formula & symmetry & theory & remark & energy of mixing from B2NP and B2NAs in the Cm structure [meV/atom] \\
\hline
monoclinic B6N3AsP2 & Cm & DFT (PBEsol) & doubtful: the cell and its end members may not have kept one structure & -9.164 \\